With vdW-DF-cx, we obtain for an Au<sub>Ag</sub> center in tetragonal AgHfZr [P4/nmm] (1 out of 8) (remark: doubtful: it includes the strain energy of another functional's geometry) an energy of substitution of -0.67 eV. Calculations on an Os<sub>Fe</sub> center (13-fold site) in hexagonal Fe<sub>2</sub>Si [P-62m] (1 out of 18) with r²SCAN yield an energy of substitution of 0.23 eV.